Simulation summary

1. InGaZnO₄ quenched into the amorphous state at 270 K ps⁻¹, Zn atom (bonded to 4 O at 1.95 to 2.04 Å), defect-free, quenched sample 1: r²SCAN (remark: such values missed their lab check; a learned potential made the glass) electric quadrupole interaction constant C_Q(⁶⁷Zn) 12.7 MHz, asymmetry parameter η of the electric field gradient tensor 0.85